First-principles data

Al2Rh4FeIn [P4/mmm] was studied in MACE-MPA-0 (machine-learned potential) (remark: not the ground state), where its arithmetic mean of the Voigt and Reuss shear moduli equals 75.26 GPa, its Hill Young's modulus EH equals 199.6 GPa, its elastic modulus C11 equals 304.5 GPa, its elastic modulus C12 equals 110.2 GPa, its elastic modulus C13 equals 161.7 GPa and its elastic modulus C33 equals 246.8 GPa. Within DFT-PBEsol, In6AgNi2Pd [Pm] is found to have an E_f of -0.21 eV atom⁻¹. RhPt6Co4Fe [Pmm2] was studied in vdW-DF, where its electronic DOS in a window of about ±0.4 eV centered on the Fermi energy equals 1.161 states/eV per atom, its spin polarisation of the electronic states near the Fermi level equals -43.22 % and its largest atomic spin magnetic moment equals 2.998 Bohr magnetons. TaPt3Se8 [C2/m] was studied in HSE03, where its computed band gap equals 0.00 eV. Ca2PtNi3P4 [P-4m2] was studied in PET-OMat-S (machine-learned potential), where its bulk elastic modulus equals 123 GPa. CdMnHf2C [P4/mmm] was studied in DFT (r2SCAN) (remark: doubtful: a missing or small moment may come from starting with too little spin, or none), where its atomic volume equals 15.7 A^3/atom. SbTeSe4 [C2/m] was studied in rev-vdW-DF2, where its electronic DOS in a window of about ±0.4 eV centered on the Fermi energy equals 0.343 states/eV per atom and its energy relative to the P2/m ordering equals 0.760 meV atom⁻¹. Within DFT (r2SCAN), ZnTa2O6 [C2] (-1.2% biaxial strain in the (001) plane) (remark: doubtful) is found to have an effective mass of electrons of 1.05 m0. VZrTiTe6 [Cm] (+1.6% biaxial strain parallel to (001), zero out-of-plane strain) was studied in r2SCAN+rVV10, where its avg. NN distance rNN equals 2.786 Å, its minimum first-shell distance around Zr equals 2.849 Å and its maximum first-shell bond length around zirconium equals 2.917 Å. Within DFT (r2SCAN), SnHg2S2Te [I4/mmm] (under an applied pressure of 1.5 GPa) is found to have a ΔV/V of -2.708 %. Ga2MgTe4 [Ama2] was studied in DFT-PBEsol, where its arithmetic mean of the Voigt and Reuss shear moduli equals 14.22 GPa, its Hill Young's modulus EH equals 36.60 GPa, its ν_VRH equals 0.287, its polycrystalline longitudinal sound velocity equals 3.064 km/s and its shear sound speed (polycrystalline) equals 1.675 km/s. Cu3Li [Pm-3m] was studied in RPA@r2SCAN, where its E_f equals -0.02 eV atom⁻¹. NiPd2Co2 [I4mm] was studied in PET-OMat-S (machine-learned potential) (remark: without LO-TO splitting), where its top zone-centre optical mode equals 245 cm^-1. Within DFT (r2SCAN), In2AlGa5P6Bi2 [Pm] is found to have an average of the 4 shortest interatomic distances from the Bi site of 2.657 Å. Ba2TiTaO6 [Fm-3m] (at 1.5 GPa) was studied in hybrid DFT (HSE06), where its electronic DOS in a window of about ±0.2 eV centered on the Fermi energy equals 0.167 states/eV per atom. BiAuSrSe3 [P21/m] was studied in PET-OMat-S (machine-learned potential), where its atomic volume equals 27.2 A^3/atom.